Simulation summary

compound, space group, case, functional, remark, result
(100)-oriented tetragonal SrAg4 surface, "I4/mmm, no. 139", film 4.3 angstroms in thickness, HISS+SOC, doubtful: it includes the strain energy of another functional's geometry, surface energy γ 0.64 J m-2
tetragonal Ta2Pd3, "I4/mmm, no. 139", -, PBEsol, -, single-crystal elastic constant C33 316.3 GPa; single-crystal elastic constant C44 115.7 GPa; Poisson's ratio (Voigt–Reuss–Hill average) 0.334; polycrystalline longitudinal sound velocity 4.730 km s⁻¹; transverse acoustic velocity vT in polycrystalline form 2.362 km s⁻¹; Debye characteristic temperature from elastic data 316.1 K